DFT results

When KNa2GdBr6 (space group R3) is calculated with r2SCAN+rVV10, the G is 7 GPa and the Young's modulus (Y) is 18 GPa.

We ran DFT (r2SCAN) on Nb$_5$HfC$_4$(100) surface (space group C2/m, no. 12) and found that its vacuum work function is 4.20 eV.

When the (301) surface of Nb4Co4Si7 (space group I4/mmm) (no spin) is calculated with DFT (r2SCAN), the surface formation energy is 2.42 J/m².

When Ga2Al2Sb2O9 (space group Pbam) is calculated with Boltzmann equation in r2SCAN+U, the relative coherence contribution to the lattice thermal conductivity at 300 K (r2SCAN+U) is 9.3 %, the ratio of maximum to minimum directional lattice thermal conductivity at 300 K from the Boltzmann transport equation with r2SCAN+U is 1.78, the minimum over directions of the lattice thermal conductivity κ$_l$ at 300 K from Boltzmann transport using r2SCAN with a Hubbard U correction is 3.68 W m-1 K-1, the mean relative phonon linewidth at 300 K (r2SCAN+U) is 3.3 % and the orientation-averaged phonon thermal conductivity at T = 300 K from r²SCAN+U Boltzmann transport calculations is 4.96 W m-1 K-1.

When niobium indium carbide MAX phase (space group P6$_3$/mmc, no. 194) is calculated with DFT (r2SCAN), the minimum eigenvalue of the electron-phonon resistivity tensor ρ$_e$-ph at 300 K is 20.02 μΩ-cm.

When Mn$_2$Tm$_2$O$_7$ (space group Fd$\bar{3}$m, no. 227) is calculated with DFT (r2SCAN), the volume per atom is 10.7 Å3/atom.

When Cu$_2$PSe$_4$ (space group I$\bar{4}$2m, no. 121) is calculated with DFT (r2SCAN), the formation energy per atom is -0.18 eV atom⁻¹.

When ZrSi$_2$O$_6$ (space group C2/c, no. 15) is calculated with DFT (r2SCAN), the largest eigenvalue of κ$_{lat}$ (r2SCAN, phonon BTE, T = 300 K) is 12.11 W m-1 K-1 and the r2SCAN gain in phonon thermal conductivity at 300 K with all elements monoisotopic is 0.72 %.

When Sc3Co2Ge3 (space group Cmcm) is calculated with DFT (PBEsol), the mass per unit volume is 6.12 g/cm^3, the energy relative to competing phases is 18 meV atom⁻¹ and the N(E$_F$) is 0.52 per eV per atom.

When In$_3$Pd$_2$Dy$_3$ (space group Cmcm, no. 63) is calculated with r2SCAN+rVV10, from the optical spectrum, the intraband plasma energy ħω_p is 3.01 eV.

We ran r2SCAN, at 300 K with vibrations on Ru$_3$Mo (space group P$\bar{6}$m2, no. 187) and found that its phonon-corrected volume V at 300 K from the r2SCAN meta-GGA is 14.12 Å3/atom.

We ran hybrid DFT (HSE06) on Cu$_2$SrSiSe$_4$ (space group I222, no. 23) and found that its optical birefringence at a wavelength of 248 nm based on the HSE06 electronic structure is 0.279 and its refractive index n at 248 nm from the HSE06 band structure is 2.88.